Simulation summary

1. thermal ALD of RuAl on Al-terminated RuAl(100) from Ru(dmbd)(CO)3, then Al(CH3)3, then H2, doses: 10 Pa for 2 s then 100 Pa for 10 s then 100 Pa for 10 s, with 5 s purges, dmbd: 2,3-dimethylbutadiene: a mean-field microkinetic model on optB88-vdW//rev-vdW-DF2 (worse than guessing on published processes) (remark: this model missed its lab check; growth from the precursor alone may be false; the model has no sink for the precursor's carbon, so any that stays limits growth; growth, off the film's composition, with solid C favoured; the co-reactant alone keeps depositing its own metal) net Al gain per ALD cycle at a substrate temperature of 400 °C 2.8 atoms/nm², net Ru gain per ALD cycle at a substrate temperature of 400 °C 0.34 atoms/nm²